Computed values

With r²SCAN+rVV10, we obtain for Cs3InO3 (space group P21/c) an electrons per atom (filled shells, Cs 5p) of 5.9, a band centre from the valence band top (filled shells, Cs 5p) of -7.67 eV, an electrons per atom (filled shells, In 5s) of 0.7, a band centre from the valence band top (filled shells, In 5s) of -4.30 eV, an electrons per atom (filled shells, In 5p) of 0.9 and a band centre from the valence band top (filled shells, In 5p) of -1.95 eV.